Compound; Symmetry; Theory; Remark; Energy of mixing ΔE_mix (reference states: ScTaO₄ and ScNbO₄, both in space group Cmmm) [meV atom⁻¹]
Sc2TaNbO8; Immm; WC; doubtful: it includes the strain energy of another functional's geometry; 0.071